Computed values

1. α-cristobalite SiO2(101) with 4.9 single silanols per nm², band of the O-H stretch of weakly hydrogen-bonded OH bonded to Si (the higher in wavenumber of 2 such; 2 modes per cell) at the reacting site after the step O-H* + HfCl4 → O-HfCl3* + HCl, 1.6 nm² cell: DFT-PBEsol (remark: not checked against measurements; the product may have lower forms; rough, from few k-points) infrared intensity (per cell, summed over both in-plane directions) 650 km/mol
2. NH2/H-terminated AlN(10-10) (one NH2 on each surface Al, one H on each surface N), band of the N-H stretch of weakly hydrogen-bonded NH bonded to three Al (one mode per cell) at the reacting site after the step N-H* + SiMe3(NMe2) → N-SiMe3* + HNMe2, slab model with a cell area of 0.9 nm²: DFT-PBEsol (remark: not checked against measurements; the product may have lower forms; rough, from few k-points) infrared intensity (per cell, summed over both in-plane directions) 130 km/mol
3. hydroxylated monoclinic HfO2(001) (bridging OH density 7.6 nm⁻²), band of the bend of OH bonded to two Hf (the highest in wavenumber of 5 such; one mode per cell) at the reacting site after the step O-H* + HfCl4 → O-HfCl3* + HCl, slab model with a cell area of 1.1 nm²: DFT-PBEsol (remark: not checked against measurements; the product may have lower forms; rough, from few k-points) infrared intensity (per cell, summed over both in-plane directions) 140 km/mol
4. otherwise H-terminated Si(001)-2×1, band of the antisymmetric Ge-H stretch of GeH3 bonded to Ge (2 modes per cell) at the reacting site before the step GeH3* → GeH* + H2(g) (at the two atoms of one dimer (Ge-GeH3 and Ge-H)), slab model with a cell area of 2.4 nm²: r2SCAN+rVV10 (remark: not checked against measurements; this method's intensities are noisy on Si and Ge, and weak ones by twofold or more) infrared intensity (per cell, field normal to the surface) 6.6 km/mol
5. Ga2O3(010) (β phase, hydroxylated, terminal OH 5.8/nm², bridging OH 5.8/nm²), band of the Ga-O stretch of OH bonded to Ga (mixed with the antisymmetric Ga-O stretch of OH bonded to two Ga; the 2nd highest in wavenumber of 3 such; 2 modes per cell), slab model with a cell area of 1.4 nm²: rev-vdW-DF2 (remark: not checked against measurements; less sure, as it couples to atoms that were held) infrared intensity (per cell, field normal to the surface) 40 km/mol
6. OH/H-terminated Ge(100)-(2×1) (one of each per dimer, all OH on the same side of the dimer row), band of the Ge-O stretch of OH bonded to Ge (one mode per cell) at the reacting site after the step O-H* + Hf(NEtMe)4 → O-Hf(NEtMe)3* + HNEtMe, slab model with a cell area of 1.3 nm²: DFT-PBEsol (remark: not checked against measurements; the product may have lower forms) infrared intensity (per cell, field normal to the surface) 11 km/mol
7. (0001) face of beta-Si3N4 carrying 6.0 NH2 sites and 6.0 NH sites per nm², band of the symmetric N-C stretch of CH3 bonded to N (mixed with the rock of CH3 bonded to N; 2 modes per cell) at the reacting site after the step N-H* + HfCp(NMe2)3 → N-Hf(C5H5)(NMe2)2* + HNMe2, slab model with a cell area of 1.5 nm²: r2SCAN+rVV10 (remark: not checked against measurements; the product may have lower forms) infrared intensity (per cell, field normal to the surface) 10 km/mol
8. bare Ru(0001), band of the torsion of CH3 bonded to N (mixed with the skeletal bend at N bonded to two C, Hf and Ru; rock of CH3 bonded to N; the higher in wavenumber of 2 such; one mode per cell) at the reacting site after the step Hf(NMe2)4 → Hf(NMe2)3* + NMe2*, 1.0 nm² cell: rev-vdW-DF2 (remark: not checked against measurements; the product may have lower forms) infrared intensity (per cell, field normal to the surface) 0.8 km/mol